DFT results

Calculations on a neutral C vacancy (Vac_C) (site 4 of 5) in Ta₃TiVC₅ (space group R3m) (supercell size: 40 atoms) with mBEEF (remark: doubtful: the cells may differ in a second way, such as a distortion that only some of them made, so their differences needn't come from the stated change) yield a density of states within about 0.4 eV of the Fermi level of 0.354 states/eV per atom. Calculations on a neutral Se vacancy (VSe) (6-fold site) in a sheet of In₃Se₄ (supercell size: 28 atoms) with DFT-PBEsol yield a density of states within about 0.4 eV of the Fermi level of 0.172 states/eV per atom.